{"compound": "gaseous Fe(CO)3(CNMe)", "system": "name: tricarbonyl(methyl isocyanide)iron", "method": "ωB97M-V//ωB97X-D3(BJ)", "remark": "a ground state's spin is unsure; spin-contaminated", "anion relaxation energy (E_relaxed − E_neutral geometry) [eV]": -0.71}
{"compound": "gaseous Se(NMe2)(OH)⁻", "system": "doublet, anion of: (dimethylamido)(hydroxo)selenium", "method": "ωB97X-D3(BJ)", "ZPVE [eV]": 2.542}
{"compound": "amorphous Al2O3 with 7.2 OH per nm²", "system": "MoO2Cl2 adsorbed on a full inhibitor layer of ethanol (bound by EtOH + OH* → C2H5O* + H2O; 5.4 per nm²), less one molecule per cell,, 1.11 nm² cell", "method": "r2SCAN+rVV10", "remark": "one patch of a glass that a learned potential made; the slab has a lower form", "d(O_ads–Al_surf), shortest [Å]": 2.03, "z(Mo, precursor) − z(top heavy atom, undisturbed layer) [Å]": -0.2, "Bader charge of the adsorbate [e]": -0.16}
{"compound": "Si on N's site in free-standing monolayer h-BN", "method": "r2SCAN+rVV10", "remark": "depends on the cell's size; not checked against measurements", "formation energy when neutral (from diamond-structure Si and N2 gas) [eV]": 7.80}